Simulation summary

Compound, System, Theory, Remark, Result
AlF2_ads on platinum (111), -, RPBE//rev-vdW-DF2, the same calculation in rev-vdW-DF2 missed its lab check, formation energy w.r.t. Al(s) + HF(g) + H2(g) -3.75 eV
amorphous indium zinc oxide with an atomic In:Zn ratio of 1:1, "O atom (bonded to 1 In and 2 Zn at 1.87 to 2.10 Å), quenched structure 4, no defects", r²SCAN, such values missed their lab check; a learned potential made the glass, C_Q(¹⁷O) 4.17 MHz; asymmetry ηQ of the quadrupole coupling tensor 0.70
amorphous TiO2 with 4.1 OH per nm², "reaction C6H11O* + H2 → C6H12O + H* at a full inhibitor layer of 3-hexyne (bound by hexyne + H* → C6H11*; 2.7 per nm²), 1.46 nm² cell", rev-vdW-DF2//r²SCAN+rVV10, r2SCAN+rVV10 missed its lab check on layers' densities and losses; one patch of a glass that a learned potential made, "activation barrier from the adsorbed state 1.58 eV; ETS relative to the separated reactants 1.51 eV; reaction energy from the separated reactants to the adsorbed products 1.26 eV; ΔE, separated reactants → separated products 2.06 eV; ΔE_des (gaseous product) 0.79 eV"
"Ga–Br pair (neutral atoms, isolated)", "lowest-lying state found, measured from the free-atom dissociation limit", scalar-relativistic Hartree-Fock, not checked against measurements, interatomic potential at 0.6 Å 976.4 eV; interatomic potential at 0.7 Å 557.8 eV; interatomic potential at 0.8 Å 316.2 eV; interatomic potential at 0.9 Å 188.8 eV; interatomic potential at 1 Å 118.0 eV; interatomic potential at 1.1 Å 75.99 eV